{"compound": "dried amorphous SiO2 surface with strained, exposed Si and a free OH density of 1.4 nm⁻²", "system": "C atom (in C2H4; bonded to 2 H and C, and to Si of the surface) of reacted C2H4 (inserted into a surface Si-O bond), coverage 0.69 × 10¹⁴ cm⁻²", "method": "HSE06 ΔSCF on r2SCAN+rVV10 geometries", "remark": "not checked against measurements; one small patch, and a learned potential made the glass; the surface is metastable, as it has a lower form; other products may be lower", "C 1s XPS chemical shift referenced to the C atom bonded to C and 2 H in the free C2H4 molecule [eV]": -0.39}